Computed values

reaction W((CH3)3CN)2(CH3NCH2)(N(CH3)2)* → W((CH3)3CN)2(N(CH3)2)* + CH3NCH2* on W(110); optB88-vdW//rev-vdW-DF2 (remark: this method puts whole depositions too far uphill); surface reaction energy ΔE, each adsorbate in its own cell: -0.74 eV
the reaction CCOH* → CCO* + H* on Ru(10-11); optB88-vdW//rev-vdW-DF2 (remark: not checked against measurements); surface reaction energy ΔE, each adsorbate in its own cell: -0.70 eV
amorphous HfO$_{2}$ surface bearing 6.7 OH groups per nm², reaction [C5H7O2]* + HfI4 → I* + [C5H7O2]HfI3* at a full inhibitor layer of acetylacetone (enol) (bound by Hacac + OH* → C5H7O2* + H2O; 3.3 per nm²), less one molecule per cell,, in-plane cell area 1.19 nm²; rev-vdW-DF2//r2SCAN+rVV10 (remark: not checked against measurements; one patch of a glass that a learned potential made); reaction energy with the products still adsorbed, referenced to the separated reactants: 0.33 eV
Mo(CH2CHCH2)(CO)2(ads) → Mo(CO)2(ads) + CH2CHCH2(ads) on Mo(321); optB88-vdW//rev-vdW-DF2 (remark: this method puts whole depositions too far uphill); surface reaction energy ΔE, each adsorbate in its own cell: -0.18 eV
amorphous SiO$_{2}$ surface bearing 4.1 OH groups per nm², reaction WCl5 → WCl4* + Cl*, in-plane cell area 1.45 nm²; rev-vdW-DF2//r2SCAN+rVV10 (remark: not checked against measurements; one patch of a glass that a learned potential made; the slab has a lower form); reaction energy with the products still adsorbed, referenced to the separated reactants: -1.05 eV
Si0.5Ge0.5(100)-(2×1), with one Cl on each dimer atom, reaction SiH2Cl2 → SiH2Cl* + Cl* (opening one of the surface's Si-Ge bonds), 1.22 nm² cell; optB88-vdW//r2SCAN+rVV10 (remark: not checked against measurements; one random arrangement of the alloy); reaction energy with the products still adsorbed, referenced to the separated reactants: 1.04 eV
reaction Ir(EtCp)(chd)* → Ir(cyclo[C(CHCH3)CHCHCHCH])(chd)* + H* on Ir(111), chd: 1,3-cyclohexadiene; r2SCAN+rVV10//rev-vdW-DF2 (remark: this method puts whole depositions too far uphill); surface reaction energy ΔE, each adsorbate in its own cell: -3.33 eV
Cu2O(100) with 5.6 bridging OH per nm² (a model of copper's native oxide), reaction HfCl4 → HfCl3* + Cl* at a full inhibitor layer of 3-hexyne (bound by hexyne + H* → C6H11*; 2.8 per nm²), less one molecule per cell,, 1.43 nm² cell; optB88-vdW//r2SCAN+rVV10 (remark: not checked against measurements); reaction energy with the products still adsorbed, referenced to the separated reactants: -1.60 eV
Si(111), with one H on each top Si atom, etch step (*Si)GeBr3 → *SiBr + GeBr2(g) (GeBr2 leaving), 1.15 nm² cell; RPBE//r2SCAN+rVV10 (remark: r2SCAN+rVV10 missed its lab check on desorption); overall reaction energy to the desorbed products: -0.20 eV; desorption energy (E$_{des}$) of the gas-phase product: -0.12 eV